CH3CH(CH3)OH* → CH3CH(CH2)OH* + H* on Mo(110) precovered with 10.7 CO/nm², in-plane cell area 1.12 nm² / harmonic transition-state theory on optB88-vdW//rev-vdW-DF2 (remark: the same calculation in rev-vdW-DF2 missed its lab check on clean surfaces' barriers; may be too fast, as any rise to the separated fragments isn't counted) / log10 k_fwd (s⁻¹) at 200 °C -1.7 / log10 k_fwd (s⁻¹) at 300 °C 0.3 / log10 k_fwd (s⁻¹) at 400 °C 1.7 / log10 of the unblocked reaction probability per gas-surface encounter at 300 °C (no blocking by the layer) -12.6
cleavage of the Ge–O bond by H3PO4 in water for the Ge(OH)3-OSiH3 cluster model of oxidized SiGe, 1 M etchant, 6 more waters treated explicitly, associative channel / ωB97M-V/C-PCM//B3LYP-D4 (remark: this method missed its lab check) / Gibbs free energy of the product complex relative to the separated reactants at 25 °C 51.4 kJ mol⁻¹
rock salt AlN with Ga on 8.33% of the cation sites and Lu on 8.33% of the cation sites, stress-free, one quasi-random Al40Ga4Lu4N48 cell / HSE06 on r²SCAN+rVV10 geometries (remark: not checked against measurements) / valence-band maximum relative to that of the wurtzite phase, aligned at the anions 0.86 eV / shift of the conduction band minimum from its wurtzite-phase value, referenced to the anions 0.35 eV
diffusion of Te along the Rh(111)–α-Al2O3(0001) coincidence boundary, Al2O3 being Al-terminated, periodic interface cell with 3:1 surface cells, 30° between the lattices, Al2O3 strain -2.2% × -2.2% / DFT (PBEsol) (remark: the same calculation in r2SCAN missed its lab check; an idealized interface; the cell's two interfaces act on each other across the thin layer) / segregation energy, E_seg, with respect to the most stable bulk site in Rh (negative for attraction) -0.79 eV
O-covered Ni2Al3(10-11) surface with Al termination (atomic O adlayer), in-plane cell area 1.21 nm² / optB88-vdW//rev-vdW-DF2 (remark: not checked against measurements; the surface itself rearranges; may be far too high, as forms that rebuild the surface were set aside) / mean formation energy per adsorbate at 13.2 per nm², against O2(g) -4.63 eV / mean formation energy per adsorbate at 15.7 per nm², against O2(g) -4.47 eV
m-zirconium oxide, vacancy on the O sublattice, O site with CN = 3, uncharged, mean over directions / PBEsol (partly with r²SCAN force constants) + T-matrix and Boltzmann transport (remark: the same calculation in r2SCAN missed its lab check; the change in the bonds probably reaches beyond the atoms calculated; the host's anharmonic force constants fit less well than usual; a lower structure may have been missed; this charge state may not be the stable one) / 300 K lattice thermal conductivity at a defect density of 1E17 cm-3 10.7 W/m-K / lattice thermal conductivity at 300 K for a defect concentration of 1 × 10¹⁸ cm⁻³ 10.7 W/m-K / kL (300 K, defect conc. 1e19 cm⁻³) 10.6 W/m-K / κL at 300 K with 1 × 10²⁰ defects/cm³ 9.60 W/m-K / lattice thermal conductivity at 300 K for a defect concentration of 1 × 10²¹ cm⁻³ 6.35 W/m-K
Mn diffusion along the Σ13 (431)[-111] symmetric tilt grain boundary in fcc Cu / DFT (PBEsol) (remark: the same calculation in r2SCAN missed its lab check; may depend on the cell's width) / activation energy difference relative to bulk diffusion, along the easiest direction -0.41 eV / minimum Qgb plus segregation energy, relative to lattice diffusion -0.69 eV
monoclinic hafnium dioxide, indium-niobium pair (In_Hf–Nb_Hf), net spin moment: 0 μB for charge 0, 1 μB for charge -1 / r2SCAN meta-GGA (remark: the host also self-traps holes; such values missed their lab check) / photoluminescence linewidth at 0 K for recombination of a valence-band hole with the defect in charge state -1 0.54 eV